DFT results

stibnite antimony sulfide, uniaxial [001] strain of +1.5% | TASK | average electron effective mass 0.44 m_0
WS2, sheet | HSE06 | calculated energy gap 2.2 eV